DFT results

| Formula | Space group | Case | Theory | Aluminum-27 nuclear quadrupole coupling eQV_zz/h [MHz] | Atomic spin population (Voronoi partitioning) [electrons] |
|---|---|---|---|---|---|
| α-Al₂O₃ | R3̄c | nitrogen at the oxygen position, charge +2, spin 1/2, about C1 symmetry, nucleus: Al with 6 O at 1.84 to 2.04 Å, 2.88 Å from the atom with the most spin | r2SCAN on HSE06 geometries | 5.91 | 0.008 |
| AlN | - | vacancy–oxygen complex (Vac_Al–O_N), charge 0, spin 1, about Cs symmetry, nucleus: Al with 4 N at 1.83 to 1.92 Å, 4.54 Å from the atom with the most spin | PBEsol on HSE06 geometries | -5.46 | 0.005 |